Simulation summary

compound; symmetry; system; functional; remark; result
Si; No. 227; interstitial Ta in the core of the full 60° dislocation, Burgers vector 1/2⟨110⟩, line along ⟨110⟩, glide plane (111), core structure: glide set, with a 5/7 ring and its core atoms paired along the line, one defect per 15.4 Å of line; HSE06 on r2SCAN geometries; the same calculation in r2SCAN missed its lab check; "binding energy to the dislocation (positive if they attract, Fermi level 0.23 eV above the valence band) 0.77 eV; binding energy to the dislocation (positive if they attract, Fermi level 0.73 eV above the valence band) 0.74 eV"
SiC; No. 186; Si-site W at the Si-core Frank partial dislocation of vacancy character, 4H polytype, b = 1/4[0001], line direction ⟨11-20⟩, fault plane (0001), lowest-energy core found, one defect every 12.3 Å along the line; r2SCAN meta-GGA; this method missed its lab check in Si; "binding energy to the dislocation (positive if they attract, Fermi level at mid-gap, charge 0 at the core and +1 in the bulk) 1.91 eV; binding energy to the dislocation (positive if they attract, charge +2) 1.27 eV; binding energy to the dislocation (positive if they attract, charge +1) 1.54 eV; binding energy to the dislocation (positive if they attract, charge 0) 1.94 eV"